Calculated properties

ZnCa2Sb (Amm2, no. 38) by r2SCAN+rVV10 => nearest neighbours (Zn–Sb) 2.83 Å, nearest neighbours (Ca–Zn) 3.14 Å
Zn8NiSc3 (R3m, no. 160) by r²SCAN => width of hyperbolic range 0.00 eV, mean interband ε2 from 800 to 2500 nm 47
Li3InB2O6 (P21/c, no. 14) by r²SCAN => shear modulus 47.7 GPa, Young's modulus 121 GPa, Poisson ratio 0.27, density 3.60 g/cm³, hydrostatic bulk modulus 83.9 GPa, universal anisotropy index 0.56
RuRaF6 (R-3m, no. 166) by r²SCAN => energy above hull 0.0 meV/atom, cohesive energy 4.52 eV/atom, density 5.94 g/cm³, formation energy with spin-orbit coupling -2.893 eV/atom
ZnCu3Ca3 (Cmcm, no. 63) by r²SCAN => states at the Fermi level per eV per atom of its element (Ca 3d) 0.50, states at the Fermi level per eV per atom of its element (Cu 3d) 0.066, states at the Fermi level per eV per atom of its element (Zn 3d) 0.007
Hf5La (P-62m, no. 189) by r²SCAN => states at the Fermi level 0.86 per eV per atom
RhTmGe (Pnma, no. 62) by r²SCAN => resistivity times mean free path along worst axis 29.8 ×10⁻¹⁶ Ω m²
ZnPt2CaSr (Imm2, no. 44) by r²SCAN => states at the Fermi level 0.43 per eV per atom
C10H10N4OS (P-1, no. 2) by r2SCAN+rVV10 => bulk over shear modulus 2.56, longitudinal sound speed 4.02 km/s, transverse sound speed 2.04 km/s, mean sound speed 2.28 km/s, Debye temperature 318 K, minimum lattice thermal conductivity 0.99 W/(m K)
ordered Ba0.5Sr0.5LaSe2 (P2/m, no. 10) by r2SCAN+rVV10 => wavelength (dip in reflectance) 510 nm, reflectance (dip in reflectance) 7 %
ZnPtNi2 (I-4m2, no. 119) by r²SCAN => nearest neighbours (Ni–Ni) 2.58 Å, nearest neighbours (Ni–Pt) 2.58 Å, nearest neighbours (Ni–Zn) 2.58 Å
InZn2Pd2 (P4/mbm, no. 127) by r²SCAN => mean Bader basin volume (Pd) 18.3 Å³, mean Bader basin volume (Zn) 12.6 Å³, mean Bader basin volume (In) 18.7 Å³